Computed values

1. bare Ni(111), ordered monolayer of the carboxylic acid C9H18O2 (R-COOH → RCOO* + ½ H2, R = octyl), 4.81 molecules per nm², 1 per cell: r²SCAN+rVV10 on rev-vdW-DF2 geometries (remark: not checked against measurements) grafting energy per molecule from the vapour onto the ungrafted surface (favourable when negative) -1.77 eV, WF of the uncoated surface 5.00 eV